the (102̄) monoclinic Ca₄Nb₂O₉ surface [No. 14] was studied in DFT-r2SCAN, where its surface energy per unit area equals 1.13 J/m^2.
the (13̄1) triclinic Hf₂ON₂ surface [No. 1] was studied in r2SCAN+rVV10, where its surface energy per unit area equals 1.74 J/m^2.